DFT results

Cu5Zn4Te3O18 (C2/c)
functional: r²SCAN+U
number of 5p electrons per tellurium atom in filled states: 1.2
occupied Te 5p band center relative to the valence band maximum: -6.04 eV
number of 2p electrons per oxygen atom in filled states: 5.2
occupied O 2p band center relative to the valence band maximum: -3.26 eV

Nb4Ge2C (Pbam)
functional: DFT-r2SCAN
number of 2p electrons per carbon atom in filled states: 3.1
DOS-weighted average of E − E_F over occupied C 2p states: -4.38 eV